1. monoclinic ZrO2, Pb replacing Zr, charge -2, atom: Pb with 7 O at 2.26 to 2.56 Å, part of the defect: PBEsol ΔSCF on r2SCAN geometries (remark: such values missed their lab check, which had only other elements; the frozen core may make Pb's shifts too large) Pb 4f XPS chemical shift vs. Pb on the Zr site (q = 0) -1.50 eV